nickel monoaluminide (NiAl) in Pm-3m, sulfur interstitial (Sᵢ), another low-energy site, S coordinated by 4 Ni and 2 Al, 1.51 Å from the closest ideal Al lattice site by r²SCAN+rVV10 on rescaled r²SCAN geometries (remark: not checked against measurements) -> relative energy E_rel with respect to the site most favoured by r2SCAN (S with 4 Ni and 2 Al neighbours, no zero-point correction) 0.00 eV